DFT results

Task: estimate the GGA-PBEsol result for cubic CoMn [#221].
Answer: DOS within ~0.2 eV of E_F 0.980 states/eV per atom, mean carrier speed at the Fermi energy 2.746 10⁵ m/s, spin polarization P close to the Fermi level 82.24 % and largest local magnetic moment (spin contribution) 2.630 μ_B

Task: estimate the r²SCAN result for the (110) facet of B2 AlNi (film 12.1 angstroms in thickness).
Answer: DOS within ~0.2 eV of E_F 0.461 states/eV per atom

Task: estimate the LDA (VWN) result for an ultrathin sheet of rhombohedral NbSSe [#160] (4 monolayers).
Answer: DOS within ~0.2 eV of E_F 0.893 states/eV per atom

Task: estimate the GGA-PBE result for monoclinic SnInAu [#12].
Answer: DOS within ~0.2 eV of E_F 0.375 states/eV per atom

Q: What does GGA-PBEsol give for hexagonal AgAu [#187]?
A: The DOS within ~0.2 eV of E_F is 0.288 states/eV per atom and the mean carrier speed at the Fermi energy is 12.91 10⁵ m/s.

Task: estimate the GGA-PBEsol result for the (001) facet of orthorhombic PtGe (film 9.1 angstroms in thickness).
Answer: DOS within ~0.2 eV of E_F 0.457 states/eV per atom

Q: What does GGA-PBE give for the (100) surface of IrCoNiSi6 [I4mm] (7.7 Å film)?
A: The DOS within ~0.2 eV of E_F is 0.333 states/eV per atom.

Q: What does WC give for the (110) facet of orthorhombic GaRhNb2 [#47] (film 9.3 angstroms in thickness)?
A: The DOS within ~0.2 eV of E_F is 0.696 states/eV per atom.

Q: What does r²SCAN give for the (10-10) facet of hexagonal NiPdSi [#189] (film 10.7 angstroms in thickness)?
A: The DOS within ~0.2 eV of E_F is 0.322 states/eV per atom.

Q: What does GGA-PBE give for the (010) facet of orthorhombic AlNi2As [#26] (film 11.4 angstroms in thickness)?
A: The DOS within ~0.2 eV of E_F is 0.512 states/eV per atom.

Task: estimate the optB88-vdW result for a (001) thin film of AgMg2 (thickness: approx. 10 Å).
Answer: DOS within ~0.2 eV of E_F 0.328 states/eV per atom

Task: estimate the LDA (VWN) result for the (100) surface of NaZnSb [P4/nmm] (11.0 Å film).
Answer: DOS within ~0.2 eV of E_F 0.087 states/eV per atom

Q: What does GGA-PBE give for the (100) facet of rutile-type RuO2 (film 6.7 angstroms in thickness)?
A: The DOS within ~0.2 eV of E_F is 0.710 states/eV per atom.

Q: What does r²SCAN give for a (101) film of Al2Cu (about 10 Å thick)?
A: The DOS within ~0.2 eV of E_F is 0.363 states/eV per atom.

Q: What does r2SCAN+SOC give for SnAl2 [P6222]?
A: The DOS within ~0.2 eV of E_F is 0.438 states/eV per atom.

Q: What does WC give for a (110) film of InPbTe2 (about 13 Å thick ({100} on the underlying cubic axes)) (remark: doubtful)?
A: The DOS within ~0.2 eV of E_F is 0.353 states/eV per atom.